First-principles data

r2SCAN+rVV10 run on MAX-phase Ti2AlN (0001) with a 413 MAX phase AlTi4N3 (0001) overlayer, lattice match 2 finished: work of separation (WoS) = 4.87 J/m2, shortest interatomic distance across the interface = 2.63 Å, work function difference (film minus the substrate) = 0.0176 eV
r2SCAN+rVV10 run on tetragonal TaO2 (101) with a marcasite-type CuSe2 (010) overlayer, lattice match 2 finished: work of separation (WoS) = 1.74 J/m2, shortest interatomic distance across the interface = 2.33 Å, work function difference (film minus the substrate) = 1.78 eV
r2SCAN+rVV10 run on cubic ZrO2 (110) with a cubic Ag3PO4 (110) overlayer finished: work of separation (WoS) = 1.65 J/m2, shortest interatomic distance across the interface = 2.14 Å, dipole-induced potential shift at the interface = 1.08 eV
r2SCAN+rVV10 run on cubic BeS (110) with a tetragonal MgF2 (100) overlayer finished: work of separation (WoS) = 0.724 J/m2, shortest interatomic distance across the interface = 1.53 Å, dipole-induced potential shift at the interface = -0.774 eV
r2SCAN+rVV10 run on Cmcm NbB(010) on C2/c BiVO4(11-1), fit 4 (remark: this method failed a lab check: work of separation) finished: work of separation (WoS) = 2.77 J/m2
r2SCAN+rVV10 run on cubic ScSe (100) with a WC-type ZrTe (10-10) overlayer finished: work of separation (WoS) = 0.988 J/m2, shortest interatomic distance across the interface = 3.03 Å, work function difference (film minus the substrate) = 1.63 eV
r2SCAN+rVV10 run on Fm-3m Au(111) on F-43m GaP(111)B (remark: this method failed a lab check: work of separation) finished: work of separation (WoS) = 1.69 J/m2
r2SCAN+rVV10 run on rhombohedral Sb2TeSe2 (0001) with a tetragonal BaMoO4 (112) overlayer finished: work of separation (WoS) = 0.366 J/m2, shortest interatomic distance across the interface = 2.91 Å, dipole-induced potential shift at the interface = 0.293 eV